First-principles data

At the MS0 level, the AuRbSeS₂(001) surface [C2/c, No. 15] (13.7 Å film) shows an electron affinity (EA) of 2.99 eV.
At the HSE06 level, the (010) surface of MgCd2ZnO4 [C2/m] (7.9 Å film) shows an electron affinity (EA) of 4.19 eV.
According to r2SCAN, the ordered AlP₀.₅As₀.₂₅Sb₀.₂₅(112̄0) surface [P3m1, No. 156] (4.0 Å film) has an electron affinity (EA) of 3.65 eV.
According to r2SCAN+D3(BJ), a sheet of ordered Hf₀.₇₅Ti₀.₂₅SSe [Pm, No. 6] (2 layers) has an electron affinity (EA) of 5.44 eV.
At the HSEsol level, the GaSiO₃(101̄1) surface [P3̄1m, No. 162] (10.1 Å film) shows an electron affinity (EA) of 3.18 eV.
According to r2SCAN, the V₃Se₄(110) surface [C2/m, No. 12] (6.4 Å film) (remark: not the ground state) has an electron affinity (EA) of 4.82 eV.
According to HSEsol, a sheet of AcFBrI [R3m, No. 160] (3 layers) (remark: doubtful) has an electron affinity (EA) of 2.84 eV.
According to HISS, the ordered Cd₀.₆Zn₀.₄Se₀.₄Te₀.₆(100) surface [Imm2, No. 44] (8.7 Å film) has an electron affinity (EA) of 3.59 eV.
At the HSEsol level, the Zn₂MgSrF₈(010) surface [Cmmm, No. 65] (3.5 Å film) shows an electron affinity (EA) of 2.57 eV.
At the r2SCAN+rVV10 level, a sheet of Pt2SSe3 [Pm] (2 layers) (remark: doubtful) shows an electron affinity (EA) of 4.98 eV.
According to PBEsol+D3(BJ), a neutral Se vacancy (VSe) (next to 3 Bi and 2 Sb) in a sheet of ordered BiSbS₁.₅Se₁.₅ (30-atom cell) has an electron affinity (EA) of 4.30 eV.
At the vdW-DF-cx level, the (110) surface of KHgTlTe [F-43m] (8.5 Å film) (remark: doubtful: the cells may differ in a second way, such as a distortion that only some of them made, so their differences needn't come from the stated change) shows an electron affinity (EA) of 2.52 eV.